Simulation summary

Within PBEsol, Fe2Cr (Fmmm, #69) is found to have a lattice parameter a of 2.859 Å, a unit-cell parameter b of 3.869 Å, a lattice parameter c of 11.78 Å, a volumetric mass density of 8.347 g/cc, an average nearest-neighbor distance of 2.405 Å and a minimum distance from Cr to its nearest neighbors of 2.405 Å.

CdPbGeS4 (I-4, #82) (-1.2% biaxial strain in the (001) plane) was studied in PBE, where its strain energy E_s equals 0.659 meV per atom and its average in-plane normal stress (+ tensile, − compressive) equals -0.291 GPa.

Ni3Cd2Ga (P4/mmm) was studied in MACE-MPA-0 (machine-learned potential) (remark: without LO-TO splitting), where its ω_max(Γ) equals 188 1/cm.

Within r2SCAN, SnGeSi5C5 (Cm, #8) (+1% biaxial strain in the (001) plane) is found to have a lattice parameter a of 16.87 Å, a unit-cell parameter b of 3.000 Å, a lattice parameter c of 10.17 Å, a volumetric mass density of 3.178 g/cc, an average nearest-neighbor distance of 1.863 Å and a minimum distance from Si to its nearest neighbors of 1.751 Å.